CTaV (P2/m) | r2SCAN meta-GGA | net spin moment 0.00 μ_B/atom
Cu2SiTe3 (Imm2) | HSE06 hybrid DFT | computed E_gap 0.00 eV
Cu3Se2TaTe2 (Cmm2) | HSEsol | ΔH_f -0.51 eV atom⁻¹
MgGeTeO6 (P312) | HSE06 hybrid DFT | computed E_g (direct) 4.80 eV